compound; case; method; remark; result
CH₃CH₂C(C)(O)CHCHC* on Rh(211); -; optB88-vdW//rev-vdW-DF2; the same calculation in rev-vdW-DF2 missed its lab check; ΔE_form with CH₄, H₂O and H₂ gases as the energy reference 6.09 eV
amorphous Ga-Zn oxide (Ga:Zn = 1:1); "H atom (neighbours Ga at 1.60 Å (which has 3 O), Ga at 1.97 Å (4 O); nearest O at 2.30 and 2.52 Å) at an O vacancy holding one H (charge 0; as H on metal; the missing O was bonded to 3 Ga; nearest metals Ga at 1.8 Å, Ga at 1.9 Å, Ga at 2.3 Å, Zn at 3.1 Å and Zn at 3.2 Å)"; LAK on r²SCAN geometries; "a learned potential made the glass; this form is never the stable one in HSE06"; l = 0 component of the spin population in the atom's PAW augmentation sphere 0.001 electrons
(111) face of bare silver; ordered monolayer of the thiol C4H10S (R-SH → RS* + ½ H2, R = butyl), coverage 3.97 molecules nm⁻², 2 per surface cell; rev-vdW-DF2; "this kind of calculation missed its lab check; without the metal adatoms that real thiolates bind"; adlayer thickness from the outermost atom of the uncoated surface to that of the adsorbates, disregarding hydrogen 5.8 Å
Al(CH₃)₃ coadsorbed with a pre-existing acetylacetonate adlayer (2.4 acac per nm²) on an Al/Ni-terminated NiAl(110) slab; 1.64 nm² cell, acac: acetylacetonate; RPBE//rev-vdW-DF2; "the same calculation in rev-vdW-DF2 missed its lab check on clean surfaces; the clean surface's cell may differ in width"; change in adsorption energy relative to the clean surface (positive = weaker binding) 1.18 eV